Computed values

formula, case, theory, remark, result
polar orthorhombic (Pca21) ZrO2 with Si on 6.25% of the cation sites, "(111) film at 0% biaxial strain, one quasi-random Zr30Si2O64 cell, uniform polarization reversal with oxygen crossing the cation planes, through Pbcm", PBEsol, not checked against measurements, "ferroelectric switching energy barrier 173.0 meV per formula unit; ΔE between final and initial polarization states, E_final − E_initial, with dopants kept on their original sites 0.2 meV per formula unit; spontaneous polarization Ps (half the switched charge along c) 78.7 μC cm⁻²"
polar orthorhombic (Pca21) Hf0.5Zr0.5O2 with In on 12.5% of the cation sites and Nb on 12.5% of the cation sites, "zero pressure, single Hf12Zr12In4Nb4O64 SQS realization, lowest switching path found with all atoms free to move independently, 32 f.u.", r2SCAN, not checked against measurements, ferroelectric switching energy barrier 37.6 meV per formula unit
wurtzite AlN with Y on 25% of the cation sites, "stress-free, one quasi-random Al36Y12N48 cell, lowest unconstrained path found for polarization reversal in 48 formula units", HSE06 on r2SCAN+rVV10 geometries, not checked against measurements, ferroelectric switching energy barrier 52.9 meV per formula unit
Ga-substituted polar orthorhombic Hf0.5Zr0.5O2 with Ga on 6.25% of cation sites and 1.56% of the O sites vacant to compensate it, "biaxially strained (-1%) (001) film, single Hf15Zr15Ga2O63 SQS, coherent polarization reversal by exchange of the polar and nonpolar spacer layers", r2SCAN, not checked against measurements, "ferroelectric switching energy barrier 44.6 meV per formula unit; ΔE between final and initial polarization states, E_final − E_initial, with dopants kept on their original sites 24.0 meV per formula unit; spontaneous polarization Ps (half the switched charge along c) 46.6 μC cm⁻²"
Cd-substituted polar orthorhombic Hf0.5Zr0.5O2 with Cd on 3.12% of cation sites and 1.56% of the O sites vacant to compensate it, "zero stress, single Zr16Hf15CdO63 SQS, homogeneous polarization switching via Pbcm, O ions crossing the cation planes", r2SCAN+rVV10, not checked against measurements, "ferroelectric switching energy barrier 148.4 meV per formula unit; ΔE between final and initial polarization states, E_final − E_initial, with dopants kept on their original sites 0.9 meV per formula unit; spontaneous polarization Ps (half the switched charge along c) 65.5 μC cm⁻²"
"wurtzite AlN doped with Sc (25% of all cation sites), with the dopants filling adjacent c-planes in sequence", "free of stress, Al36Sc12N48 per cell, coherent 180° polarization switching through the hexagonal layered form", r2SCAN, not checked against measurements, "ferroelectric switching energy barrier 158.8 meV per formula unit; ΔE between final and initial polarization states, E_final − E_initial, with dopants kept on their original sites -0.2 meV per formula unit"
"polar orthorhombic (Pca21) Hf0.5Zr0.5O2 with Gd on 6.25% of the cation sites, Si on 3.12% of the cation sites and compensating vacancies on 1.56% of the O sites", "stress-free, one quasi-random Zr15Hf14Gd2SiO63 cell, uniform polarization reversal through the tetragonal structure", LDA, not checked against measurements, "ferroelectric switching energy barrier 39.4 meV per formula unit; ΔE between final and initial polarization states, E_final − E_initial, with dopants kept on their original sites 29.4 meV per formula unit; spontaneous polarization Ps (half the switched charge along c) 45.8 μC cm⁻²"
wurtzite Ga0.75Sc0.25N doped with 4.17% La on the cation sites, "no applied stress, one quasirandom Ga34Sc12La2N48 supercell, single-domain homogeneous reversal by way of the h-BN-type structure", HSE06 on r2SCAN+rVV10 geometries, not checked against measurements, ferroelectric switching energy barrier 273.3 meV per formula unit